Simulation summary

1. CuGa3P2S2 (space group P-4m2): GGA-PBEsol E_f -0.50 eV per atom